DFT results

When Al2VO4 (aluminum vanadium oxide) (space group Imma) is calculated with DFT-r2SCAN, the heat of formation is -2.95 eV/atom.